Computed values

r2SCAN+rVV10 run on Pm-3m ZrRu(110) with a P-62m TaN(10-10) overlayer finished: work of separation per unit area = 3.47 J/m², minimum atom–atom distance between film and substrate = 2.24 angstrom, work function difference (TaN minus ZrRu) = 0.47 eV
r2SCAN+U run on Fe2P2O7 (space group P21/c), at 300 K finished: c-axis phonon thermal conductivity kph = 1.6 W/(m·K)
r2SCAN + SOC run on VZn3 (space group R-3m) finished: local orbital moment on V with [0.29 −0.29 1] as the spin quantisation axis = -0.021 Bohr magnetons
r2SCAN + SOC run on MgP2 (space group Cmce), holes (remark: The undoped crystal's own electrons and holes change the coefficient by 10 μV/K or more up to 10¹⁸ per cm³ at 900 K, and the second set's often at heavier doping and lower temperature too. Those values hang on the gap, and on giving electrons and holes the same relaxation time. r2SCAN usually makes a gap too narrow. HSE06 gives these bands a gap of 1.30 eV) finished: Seebeck coefficient (1e+21 cm⁻³ doping, 300 K) = 38 μV/K
r2SCAN+rVV10 shifted to the HSE06 gap run on Tl2Ce2PaS6 (space group #12) finished: long-wavelength index of refraction = 2.32, electronic dielectric constant = 5.38, RI at 589 nm = 2.60, birefringence in the long-wavelength limit = 0.112, birefringence at 589 nm = 0.307, optical absorption edge at 1 μm⁻¹ (direct transitions only) = 2.13 eV
r2SCAN with HSE06 band edges run on SrIn2O4 (space group #62), Co incorporated on the In sublattice, 4c (0.08, 0.25, 0.89) (remark: further charges may be stable) finished: (-1/0) level's depth below the conduction band minimum = 0.74 eV
r2SCAN + SOC run on YNb3S6 (space group #193) (remark: The undoped crystal's own electrons and holes change the coefficient by 10 μV/K or more up to 10¹⁸ per cm³ at 600 K and up to 10¹⁹ at 900 K, and the second set's often at heavier doping and lower temperature too. Those values hang on the gap, and on giving electrons and holes the same relaxation time. r2SCAN usually makes a gap too narrow. HSE06 gives these bands a gap of 0.85 eV) finished: thermoelectric power of the undoped crystal parallel to the a axis at 300 K = -37 μV/K, thermoelectric power of the undoped crystal parallel to the a axis at 600 K = -8 μV/K, intrinsic c-axis thermopower at 600 K = -77 μV/K, intrinsic c-axis thermopower at 900 K = -121 μV/K
DFT-r2SCAN run on VCoSi (space group #216) finished: E_above_hull = 20 meV atom⁻¹